PBEsol gives C at the symmetric (101̄2)[12̄10] tilt GB in Ru (hcp) (1.46 at/nm² of solute) (remark: the same calculation in r2SCAN missed its lab check) a segregation energy from its most stable site in bulk Ru (negative if bound) (most stable site) of -0.83 eV.